Simulation summary

triclinic KRb2SnPbCl8 [#2] by MACE-MPA-0 (machine-learned potential) (remark: doubtful) → energy relative to the composition-weighted average of KRb2Pb2Cl8 and KRb2Sn2Cl8 in their P-1 forms -15.30 meV atom⁻¹